formula  symmetry  system  theory  result
LiGd4AuO8  Cmmm  197Au Mössbauer spectrum  r2SCAN  Au Mössbauer ΔEQ 2.89 mm/s; gold electric field gradient (Vzz) 27.2 ×10²¹ V/m²; Au quadrupolar asymmetry parameter ηQ 0.00
Zr3NiAu2Al3  P-62m  197Au Mössbauer spectrum  r2SCAN  Au Mössbauer ΔEQ -1.82 mm/s; gold electric field gradient (Vzz) -17.1 ×10²¹ V/m²; Au quadrupolar asymmetry parameter ηQ 0.00
Y8RhAu2  C2/m  197Au Mössbauer spectrum  r2SCAN  Au Mössbauer ΔEQ -2.31 mm/s; gold electric field gradient (Vzz) -20.6 ×10²¹ V/m²; Au quadrupolar asymmetry parameter ηQ 0.59
La3AuGa3Ge2  P-62m  197Au Mössbauer spectrum  r2SCAN  Au Mössbauer ΔEQ -0.71 mm/s; gold electric field gradient (Vzz) -6.68 ×10²¹ V/m²; Au quadrupolar asymmetry parameter ηQ 0.00
Ni8Ir2Ge  C2/m  193Ir Mössbauer spectrum  r2SCAN  Ir Mössbauer ΔEQ 0.50 mm/s; iridium electric field gradient (Vzz) 2.97 ×10²¹ V/m²; Ir quadrupolar asymmetry parameter ηQ 0.79
Sr3Ir2H12  P-3m1  193Ir Mössbauer spectrum  r2SCAN  Ir Mössbauer ΔEQ 0.01 mm/s; iridium electric field gradient (Vzz) 0.058 ×10²¹ V/m²; Ir quadrupolar asymmetry parameter ηQ 0.00
Sc2HfIr  Cmcm  193Ir Mössbauer spectrum  r2SCAN  Ir Mössbauer ΔEQ 5.19 mm/s; iridium electric field gradient (Vzz) 33.4 ×10²¹ V/m²; Ir quadrupolar asymmetry parameter ηQ 0.19
ZrRhIrSn  I-4m2  193Ir Mössbauer spectrum  r2SCAN  Ir Mössbauer ΔEQ -1.43 mm/s; iridium electric field gradient (Vzz) -9.28 ×10²¹ V/m²; Ir quadrupolar asymmetry parameter ηQ 0.00
Mg2AgAu4Zn  P4/mmm  197Au Mössbauer spectrum  r2SCAN  Au Mössbauer ΔEQ 0.43 mm/s; gold electric field gradient (Vzz) 3.80 ×10²¹ V/m²; Au quadrupolar asymmetry parameter ηQ 0.63
Y5IrSe4  I4/mmm  193Ir Mössbauer spectrum  r2SCAN  Ir Mössbauer ΔEQ 4.91 mm/s; iridium electric field gradient (Vzz) 31.8 ×10²¹ V/m²; Ir quadrupolar asymmetry parameter ηQ 0.00
Ba2AuHfSe5  Cmc21  197Au Mössbauer spectrum  r2SCAN+rVV10  Au Mössbauer ΔEQ -3.02 mm/s; gold electric field gradient (Vzz) -26.0 ×10²¹ V/m²; Au quadrupolar asymmetry parameter ηQ 0.78
Ti2Mn2CoIrSi2  P-4m2  193Ir Mössbauer spectrum  r2SCAN  Ir Mössbauer ΔEQ 0.28 mm/s; iridium electric field gradient (Vzz) 1.81 ×10²¹ V/m²; Ir quadrupolar asymmetry parameter ηQ 0.00
YTi2CoIr  I4mm  193Ir Mössbauer spectrum  r2SCAN  Ir Mössbauer ΔEQ -1.49 mm/s; iridium electric field gradient (Vzz) -9.66 ×10²¹ V/m²; Ir quadrupolar asymmetry parameter ηQ 0.00
Ca3Ir3Si8  F-43m  193Ir Mössbauer spectrum  r2SCAN  Ir Mössbauer ΔEQ -0.82 mm/s; iridium electric field gradient (Vzz) -5.23 ×10²¹ V/m²; Ir quadrupolar asymmetry parameter ηQ 0.36
CaLaAuTe3  Cmcm  197Au Mössbauer spectrum  r2SCAN+rVV10  Au Mössbauer ΔEQ 0.90 mm/s; gold electric field gradient (Vzz) 7.36 ×10²¹ V/m²; Au quadrupolar asymmetry parameter ηQ 0.98
KIr(PO4)2  C2/m  193Ir Mössbauer spectrum  r2SCAN  Ir Mössbauer ΔEQ -5.24 mm/s; iridium electric field gradient (Vzz) -32.6 ×10²¹ V/m²; Ir quadrupolar asymmetry parameter ηQ 0.51
IrPdZnIn  Pmmm  193Ir Mössbauer spectrum  r2SCAN  Ir Mössbauer ΔEQ 1.78 mm/s; iridium electric field gradient (Vzz) 11.5 ×10²¹ V/m²; Ir quadrupolar asymmetry parameter ηQ 0.18
Pd12Pt5Au  C2/m  197Au Mössbauer spectrum  r2SCAN  Au Mössbauer ΔEQ 0.08 mm/s; gold electric field gradient (Vzz) 0.76 ×10²¹ V/m²; Au quadrupolar asymmetry parameter ηQ 0.25
Mg5Au4Ga4  I4/m  197Au Mössbauer spectrum  r2SCAN  Au Mössbauer ΔEQ -0.38 mm/s; gold electric field gradient (Vzz) -3.25 ×10²¹ V/m²; Au quadrupolar asymmetry parameter ηQ 0.80
V2AuSn  I4/mmm  197Au Mössbauer spectrum  r2SCAN  Au Mössbauer ΔEQ -2.44 mm/s; gold electric field gradient (Vzz) -23.0 ×10²¹ V/m²; Au quadrupolar asymmetry parameter ηQ 0.00
PtCu14Au  Amm2  197Au Mössbauer spectrum  r2SCAN  Au Mössbauer ΔEQ -2.12 mm/s; gold electric field gradient (Vzz) -19.9 ×10²¹ V/m²; Au quadrupolar asymmetry parameter ηQ 0.20
Sr2Cu2Au  C2/m  197Au Mössbauer spectrum  r2SCAN  Au Mössbauer ΔEQ 2.47 mm/s; gold electric field gradient (Vzz) 23.3 ×10²¹ V/m²; Au quadrupolar asymmetry parameter ηQ 0.05
Ca6Au2P  P21/c  197Au Mössbauer spectrum  r2SCAN  Au Mössbauer ΔEQ 1.76 mm/s; gold electric field gradient (Vzz) 15.9 ×10²¹ V/m²; Au quadrupolar asymmetry parameter ηQ 0.50
Pd4CuAu  P4/mmm  197Au Mössbauer spectrum  r2SCAN  Au Mössbauer ΔEQ 0.13 mm/s; gold electric field gradient (Vzz) 1.25 ×10²¹ V/m²; Au quadrupolar asymmetry parameter ηQ 0.00
Ag5AuTe6  P-1  197Au Mössbauer spectrum  r2SCAN+rVV10  Au Mössbauer ΔEQ 2.60 mm/s; gold electric field gradient (Vzz) 23.7 ×10²¹ V/m²; Au quadrupolar asymmetry parameter ηQ 0.47
Ag3IrF6  P21/c  193Ir Mössbauer spectrum  r2SCAN  Ir Mössbauer ΔEQ 0.48 mm/s; iridium electric field gradient (Vzz) 3.05 ×10²¹ V/m²; Ir quadrupolar asymmetry parameter ηQ 0.30
Zr4AuGaN2  P-6m2  197Au Mössbauer spectrum  r2SCAN  Au Mössbauer ΔEQ -5.47 mm/s; gold electric field gradient (Vzz) -51.5 ×10²¹ V/m²; Au quadrupolar asymmetry parameter ηQ 0.00
ErIr3B2  P6/mmm  193Ir Mössbauer spectrum  r2SCAN  Ir Mössbauer ΔEQ 2.72 mm/s; iridium electric field gradient (Vzz) 17.0 ×10²¹ V/m²; Ir quadrupolar asymmetry parameter ηQ 0.49
Tm5Ir4Si10  P4/mbm  193Ir Mössbauer spectrum  r2SCAN  Ir Mössbauer ΔEQ -1.36 mm/s; iridium electric field gradient (Vzz) -8.49 ×10²¹ V/m²; Ir quadrupolar asymmetry parameter ηQ 0.48
Ca2RhIrGe4  Amm2  193Ir Mössbauer spectrum  r2SCAN  Ir Mössbauer ΔEQ -2.05 mm/s; iridium electric field gradient (Vzz) -12.6 ×10²¹ V/m²; Ir quadrupolar asymmetry parameter ηQ 0.61
IrTe7Cl7  P-1  193Ir Mössbauer spectrum  r2SCAN+rVV10  Ir Mössbauer ΔEQ -0.67 mm/s; iridium electric field gradient (Vzz) -4.16 ×10²¹ V/m²; Ir quadrupolar asymmetry parameter ηQ 0.47
YRu2IrC  P4/mmm  193Ir Mössbauer spectrum  r2SCAN  Ir Mössbauer ΔEQ -1.36 mm/s; iridium electric field gradient (Vzz) -8.83 ×10²¹ V/m²; Ir quadrupolar asymmetry parameter ηQ 0.00